GFN1-xTB (tight binding) gives ordered In0.5Ga0.25Al0.25N (space group P3m1) (P3m1 order with 10% unlike pairs) an energy relative to the P3m1 order with 40% unlike pairs of 37.93 meV/atom.
PBEsol gives Mg2CdZnO4 (space group P3m1) (P3m1 order with 30% unlike pairs) an energy relative to the P3m1 order with 40% unlike pairs of 3.691 meV/atom.